Simulation summary

When Cr9CoIr2 (Immm) is calculated with MACE-MPA-0 (machine-learned potential), the V/N is 12.1 Å³ per atom.
When neutral Al(P) (site 3 of 7) in In5GaAlP7 (#160) (simulation box of 42 atoms) is calculated with r2SCAN (remark: doubtful), the net spin magnetization integrated over the cell is 0.249 μ_B and the maximum site-projected spin moment is 0.035 μ_B.
When a (010) slab of MgZr3Pt2PdIn2 (#38) (thickness t = 13.1 Å) is calculated with PBEsol, the γ_surf is 1.83 J m-2.
When ordered Mg0.75Zn0.25SiN2 (#5) is calculated with HSE06, the average distance d_avg from Zn to the 4 nearest atoms is 2.075 Å and the average distance d_avg from Mg to the 4 nearest atoms is 2.080 Å.
When a (010) slab of TaW (#2) (thickness t = 10.5 Å) is calculated with EAM (force field), the γ_surf is 2.68 J m-2.
When a (010) slab of AgCuO2 (#14) (thickness t = 8.2 Å) is calculated with r2SCAN, the vacuum work function is 5.81 eV.
When Mn substituting for In in alpha′-Ag3In (Pm-3m) (1 in 8) is calculated with r2SCAN (remark: doubtful), the substitution energy is 0.24 eV.
We ran rVV10 on a sheet of W2Mo3S2Se8 (Cm) (1 layer) and found that its cleaving energy is 0.46 J m-2.
We ran HLE17 on neutral V(Mg) in K2MgC2O6 (#166) (simulation box of 44 atoms) and found that its net spin magnetization integrated over the cell is 2.003 μ_B and its maximum site-projected spin moment is 0.117 μ_B.
When Sr(Ba) (5-fold site) in Ba5Al5Si (#187) (on 1 of 15 sublattice sites) is calculated with r2SCAN+SOC (remark: doubtful: it includes the strain energy of another functional's geometry), the substitution energy is -0.02 eV.
When Ti6NO (P-31c) is calculated with r2SCAN+D3(BJ), the theoretical band gap is 0.00 eV.
We ran r2SCAN on Ga substituting for Pt in RhPtCuAl (F-43m) (1 in 8) and found that its length of lattice vector a is 5.971 Å, its average distance from the dopant site to its 8 nearest neighbors is 2.620 Å and its change in cell volume per atom is 0.101 %.
We ran r2SCAN on Ta2WB6 (#166) and found that its average DOS within approximately ±0.4 eV of the Fermi level is 0.334 states/eV per atom, its Hill-averaged shear modulus GH is 185.4 GPa, its isotropic Young's modulus in the Voigt–Reuss–Hill (VRH) scheme is 463.6 GPa, its mixing energy relative to TaB2 and WB2 in the P6/mmm structure is -0.793 meV per atom, its νH is 0.250 and its longitudinal acoustic velocity (polycrystalline average) is 6.685 km/s.
We ran PBEsol on a (110) slab of CuSn2 (#225) (thickness t = 11.3 Å) (remark: doubtful) and found that its average DOS within approximately ±0.2 eV of the Fermi level is 0.509 states/eV per atom.
We ran PBEsol on IrCo2Pt (#129) and found that its incompressibility is 260 GPa.
When a (110) slab of Ti2CO (#141) (thickness t = 6.0 Å) is calculated with HSE06, the theoretical band gap is 0.00 eV.
When In2GaAlSb4 (P-4m2) is calculated with r2SCAN, the length of lattice vector a is 4.490 Å and the cell parameter along the c axis is 25.43 Å.
When Sb(Se) in ordered CdSe0.5Te0.5 (#26) (on 1 of 8 sublattice sites) is calculated with r2SCAN+D3(BJ)-ATM, the net spin magnetization integrated over the cell is 1 μ_B and the maximum site-projected spin moment is 0.291 μ_B.
We ran HSE06 on the (10-10) surface of Nb (P63/mmc) (4.7 Å film) and found that its average DOS within approximately ±0.2 eV of the Fermi level is 1.191 states/eV per atom.
We ran r2SCAN on BiAs2S4 (#1) and found that its length of lattice vector a is 7.107 Å, its cell parameter along the b axis is 7.513 Å and its cell parameter along the c axis is 8.021 Å.
When AgInS2O8 (#12) is calculated with PBEsol (remark: doubtful), the hole conductivity effective mass (directional harmonic mean) is 3.795 m0.
When Co5Ni4CuAg2 (#8) is calculated with EAM (force field), the ΘD (elastic) is 309.3 K.
When a (11-20) surface slab of Co3Cu (around 7 Å thick, {110} surface in the parent cubic setting, substitutional Pd on the outermost Cu sites) is calculated with AM05, the average DOS within approximately ±0.2 eV of the Fermi level is 1.042 states/eV per atom, the spin polarization around the Fermi energy is -74.90 % and the maximum site-projected spin moment is 1.874 μ_B.
When W2ReS4Se2 (#8) is calculated with LDA, the theoretical band gap is 0.00 eV.